With HISS, we obtain for an O vacancy near the SiO2/4H-SiC(1-100) interface (site in the amorphous SiO2 film, 2.0 Å off interface 1, CN = 2 (Si)) (remark: one site in one model; shallow levels aren't counted; a nearby site is lower; a lower state of another sort isn't counted) an energetically favoured defect charge q throughout the energy gap of 4H-SiC of 0.00 e.